Simulation summary

Cl8Co2Cs3K in P-3m1; r2SCAN+U+rVV10; E_above_hull 38 meV/atom; volumetric mass density 3.05 g/cc
Al4CaGa2 in Cmmm; DFT-r2SCAN; wavelength of the dip in reflectivity 590 nm; reflectivity at the bottom of the spectral dip 64 %
Pt2SrY in P4/mmm; DFT-r2SCAN; V_zz(Sr) -3.36 ×10²¹ V/m²; Sr quadrupolar asymmetry parameter η_Q 0.00; magnitude of C_Q(Sr) 24.8 MHz; highest-frequency Sr NQR line 4.13 MHz; V_zz(Y) 3.94 ×10²¹ V/m²; Y quadrupolar asymmetry parameter η_Q 0.00
AgCuGeTe4Zn in I-4; r2SCAN+rVV10; closest Cu–Te contact distance 2.54 Å; closest Ge–Te contact distance 2.64 Å; closest Zn–Te contact distance 2.67 Å; closest Ag–Te contact distance 2.72 Å
S12Ta7 in C2/m; DFT-HSE06; calculated energy band gap 0.0 eV
C24H24Cl2CuN8O10 in P-1; r2SCAN+rVV10; V_zz(Cu) -13.2 ×10²¹ V/m²; Cu quadrupolar asymmetry parameter η_Q 0.09; magnitude of C_Q(Cu) 70.0 MHz; highest-frequency Cu NQR line 35.0 MHz; V_zz(Cl) 0.85 ×10²¹ V/m²; Cl quadrupolar asymmetry parameter η_Q 0.25
O4SbSm in P2_1/c; DFT-r2SCAN; ⟨q_Bader⟩(Sm) 2.26 e; ⟨q_Bader⟩(Sb) 3.09 e; ⟨q_Bader⟩(O) -1.34 e
Ga2In2Zn in P4/mbm; DFT-r2SCAN; V_zz(Zn) 6.75 ×10²¹ V/m²; Zn quadrupolar asymmetry parameter η_Q 0.00; magnitude of C_Q(Zn) 19.9 MHz; highest-frequency Zn NQR line 5.97 MHz; V_zz(In) 4.37 ×10²¹ V/m²; In quadrupolar asymmetry parameter η_Q 0.04
La2Pd3Cu in Pmm2; DFT-r2SCAN; optical reflectivity R at 450 nm 50 %; optical reflectivity R at 550 nm 49 %; optical reflectivity R at 633 nm 45 %; optical reflectivity R at 650 nm 45 %
MgMn2S4 in P2/m; DFT-r2SCAN; m*_DOS (electrons) 6.8 m₀; effective density of states in the conduction band at room temperature 4.4e+20 per cm³; energy separation to the next conduction band of the same spin 0.44 eV; effective hole mass 1.2 m₀; hole density-of-states effective mass 3.9 m₀; hole effective density of states (Nv) at room temperature 1.9e+20 per cm³
Tb3Cu4Ge4 in Immm; DFT-r2SCAN; resistivity × MFP, worst axis 47.4 ×10⁻¹⁶ Ω m²
AgLaO8S2 in P-3m1; DFT-r2SCAN; average volume per atom 15 Å^3/atom
Al6Cu4Sr in P-6m2; DFT-r2SCAN; optical dielectric constant (real part, 633 nm) -10; imaginary permittivity ε″ at 633 nm 29
CsCl-type SSr; DFT-r2SCAN; slope of E_g versus pressure -37.6 meV/GPa; calculated derivative of the band gap with respect to ln V 2.12 eV; calculated a_V (lowest direct gap) 0.23 eV; inverse volume compressibility 56.4 GPa; vs experiment: SSr (Fm-3m): bulk modulus = 58 GPa
AuSbSe in Cm; r2SCAN+rVV10; unscreened Drude ħω_p 3.42 eV; minimum unscreened plasma energy over polarizations 2.69 eV; lowest plasmon energy 11.26 eV; percentage of solar radiation absorbed by an opaque slab 45 %; light transmittance τ_v of a 10 nm layer 20 %; spectral width of the hyperbolic regime 0.00 eV
Fe2TiZr in P4/mmm; DFT-r2SCAN; Im ε_inter at ħω = 0.5 eV 40; Im ε_inter at ħω = 0.75 eV 20; Im ε_inter at ħω = 1 eV 21; Im ε_inter at ħω = 1.25 eV 20; Im ε_inter at ħω = 1.5 eV 20; Im ε_inter at ħω = 2 eV 18